Computed values

r²SCAN run on B₂₄Nb₁₀TiV (P3̄m1) finished: largest atomic moment = 0.84 μB, magnetisation = 0.00 T, size of the spin polarisation at Fermi level = 0.00 %, lead of parallel spins over the best other order = -17 meV per magnetic atom
r²SCAN+U run on Cl₁₆Ti₇ (P2₁/c) finished: largest atomic moment = 1.56 μB, magnetisation = 0.00 T
r²SCAN run on MnPoRh (F4̄3m) finished: largest atomic moment = 4.16 μB, magnetisation = 0.78 T, size of the spin polarisation at Fermi level = 44 %, lead of parallel spins over the best other order = 62 meV per magnetic atom
r²SCAN run on NiRu3IrPt2 (Pnma) (remark: the magnetic order is undecided) finished: largest atomic moment = 0.80 μB, magnetisation = 0.17 T, size of the spin polarisation at Fermi level = 19 %, lead of parallel spins over the best other order = -1 meV per magnetic atom